DFT results

We ran ωB97X-D3(BJ) on the homogeneous gas-phase protolytic reaction between SiH₃N(CH₃)₂ and HI producing SiH₂IN(CH₃)₂ and H₂ and found that its Si-H distance (reacting bond in the first reactant) is 1.49 Å, its Si-H Mayer bond order (reacting bond in the first reactant) is 0.95, its Hirshfeld charge on the Si in the first reactant is 0.34 e, its H-I distance (reacting bond in the second reactant) is 1.61 Å and its H-I Mayer bond order (reacting bond in the second reactant) is 0.99. When the gas-phase ligand-exchange TS for SiH(CH₃)₃ + SiH₂Cl₂ → SiCl(CH₃)₃ + SiH₃Cl (on the S = 0 spin surface) is calculated with ωB97X-D3(BJ), the Si-H distance (breaking bond) is 1.74 Å, the Si-H Mayer bond order (breaking bond) is 0.35, the Si-Cl distance (breaking bond) is 2.43 Å, the Si-Cl Mayer bond order (breaking bond) is 0.54, the Si-Cl distance (forming bond) is 2.54 Å and the Si-Cl Mayer bond order (forming bond) is 0.46.